DFT results

DD-r2SCANH predicts that magnesium scandium oxide (MgSc2O4) (space group Pnma) has an excess of the least direct gap over the band gap by DD-r2SCANH of 0.00 eV. DD-r2SCANH with spin-orbit coupling gives gallium aluminum nitride (Ga2AlN3) (space group Imm2) an excess of the least direct gap over the band gap by DD-r2SCANH of 0.00 eV. DD-r2SCANH with spin-orbit coupling predicts that yttrium telluride (Y2Te3) (space group Fddd) has an excess of the least direct gap over the band gap by DD-r2SCANH of 0.02 eV. DD-r2SCANH with spin-orbit coupling gives SbP2O7 (space group P21/c) an excess of the least direct gap over the band gap by DD-r2SCANH of 0.04 eV. DD-r2SCANH with spin-orbit coupling predicts that RbLi2BO3 (space group Pnma) has an excess of the least direct gap over the band gap by DD-r2SCANH of 0.00 eV. DD-r2SCANH with spin-orbit coupling gives barium lanthanum copper telluride (BaLaCuTe3) (space group Pnma) an excess of the least direct gap over the band gap by DD-r2SCANH of 0.00 eV. DD-r2SCANH with spin-orbit coupling predicts that Cu2CdSiTe2Se2 (space group C2) has an excess of the least direct gap over the band gap by DD-r2SCANH of 0.00 eV. DD-r2SCANH with spin-orbit coupling predicts that sodium lithium telluride (NaLiTe) (space group Pnma) has an excess of the least direct gap over the band gap by DD-r2SCANH of 0.29 eV.